Calculated properties

- PtNi$_2$Ge (P4/mmm): r²SCAN ⟨q$_{Bader}$⟩(Ni) 0.14 e, ⟨q$_{Bader}$⟩(Pt) -0.76 e, ⟨q$_{Bader}$⟩(Ge) 0.49 e
- In$_2$PdNa$_2$O$_6$ (C2/m): HSE theoretical VBM–CBM gap 3.58 eV